The reaction O-H* + Ru(EtCp)2 → O-Ru(EtCp)* + EtCpH (Ru(EtCp)2 = bis(ethylcyclopentadienyl)ruthenium) at a full inhibitor layer of bis(dimethylamino)dimethylsilane (bound by SiMe2(NMe2)2 + H* → SiC4H12N* + C2H7N; 0.7 per nm²) on methylated amorphous SiO2 as a model for SiOCH, with 2.8 Si–CH3 nm⁻² and 1.4 OH nm⁻² (in-plane cell area 1.45 nm², pressure of the gas 10 Pa) was studied in transition-state theory on rev-vdW-DF2//r²SCAN+rVV10 (remark: not checked against measurements; an unconfirmed saddle; one patch of a glass that a learned potential made; the slab may have a lower form; with estimated vibrations), where its log10(r_net / s⁻¹) per site at 150 °C, competing reactions neglected equals -23.9, its log10(r_net / s⁻¹) per site at 250 °C, competing reactions neglected equals -18.5 and its log10(r_net / s⁻¹) per site at 350 °C, competing reactions neglected equals -15.0.

The reaction O-[C3H9Si]* + HfCl4 → O-HfCl3* + [C3H9Si]Cl at a full inhibitor layer of (dimethylamino)trimethylsilane (bound by SiMe3(NMe2) + H* → SiC3H9* + C2H7N; 2.5 per nm²) on amorphous HfO2 surface bearing 6.7 OH groups per nm² (in-plane cell area 1.19 nm², pressure of the gas 10 Pa) was studied in transition-state theory on optB88-vdW//r²SCAN+rVV10 (remark: not checked against measurements; one patch of a glass that a learned potential made; with estimated vibrations), where its log10(r_net / s⁻¹) per site at 150 °C, competing reactions neglected equals -1.4, its log10(r_net / s⁻¹) per site at 250 °C, competing reactions neglected equals -1.4 and its log10(r_net / s⁻¹) per site at 350 °C, competing reactions neglected equals -1.4.

Within transition-state theory on HSE06-D3(BJ)//r²SCAN+rVV10, the reaction O-H* + MoCl5 → O-MoCl4* + HCl at a full inhibitor layer of dichlorodimethylsilane (bound by SiMe2Cl2 + H* → SiC2H6Cl* + HCl; 3.6 per nm²), less one molecule per cell, on amorphous Al2O3 surface bearing 7.2 OH groups per nm² (in-plane cell area 1.11 nm², pressure of the gas 10 Pa) (remark: not checked against measurements; one patch of a glass that a learned potential made; the slab has a lower form; with estimated vibrations) is found to have a log10(r_net / s⁻¹) per site at 250 °C, competing reactions neglected of -4.4, a log10(r_net / s⁻¹) per site at 400 °C, competing reactions neglected of -3.6 and a log10(r_net / s⁻¹) per site at 550 °C, competing reactions neglected of -3.1.

The reaction [C2H5S]* + HfCp(NMe2)3 → NMe2* + [C2H5S]Hf(C5H5)(NMe2)2 (HfCp(NMe2)3 = (cyclopentadienyl)tris(dimethylamido)hafnium) at a full inhibitor layer of ethanethiol (bound by EtSH → C2H5S* + ½ H2; 6.3 per nm²), less one molecule per cell, on Ru (0001), bare (in-plane cell area 1.57 nm², pressure of the gas 10 Pa) was studied in transition-state theory on r²SCAN+rVV10 (remark: not checked against measurements; from a constrained structure, not a true saddle; the final products' energy is unknown; with estimated vibrations), where its log10(r_net / s⁻¹) per site at 150 °C, competing reactions neglected equals -48.6, its log10(r_net / s⁻¹) per site at 250 °C, competing reactions neglected equals -40.6 and its log10(r_net / s⁻¹) per site at 350 °C, competing reactions neglected equals -35.2.